Simulation summary

At the r²SCAN+rVV10 level, a surface Mo atom (bonded to O and 10 Mo, and to C of the adsorbate; 1.0 Å below the adsorbate-free surface's top heavy atom) beside intact adsorbed W(CO)6 on O(2×1)/Mo(110) with threefold-hollow adsorption at θ_O = 0.5 (areal coverage of 0.89 per square nanometer) (remark: at best metastable, as a reacted form is lower) shows a bond length Mo-O of 2.11 Å, a shortest bond length Mo-Mo of 2.64 Å, a longest bond length Mo-Mo of 3.31 Å and a bond length Mo-C (to the adsorbate) of 2.04 Å.